Calculated properties

Calculations on WOCl₄ + BCl₃ → W(BCl₂O)Cl₅ (addition, gas phase) with PBE0-D3(BJ)//ωB97X-D3(BJ) (remark: not checked against measurements) yield a 298 K reaction enthalpy of -27.6 kJ mol⁻¹.

With ωB97M-V/SMD//B3LYP-D4, we obtain for HF attack on a Si(OSiH₃)₃-OH cluster representing SiO₂ with Si–O bond rupture in aqueous medium (extra explicit waters: 3, etchant: 1 M, mechanism: associative) (remark: this method missed its lab check) an activation free energy at 25 °C (largest rise from the reactants or any earlier minimum) of 59.2 kJ mol⁻¹, a log10 of the pseudo-first-order Eyring rate constant per bond in s⁻¹ at 25 °C and 1 mol/L etchant of 2.4 and an Eyring log(k2/M⁻¹ s⁻¹) per bond at 25 °C and infinite dilution of 2.4.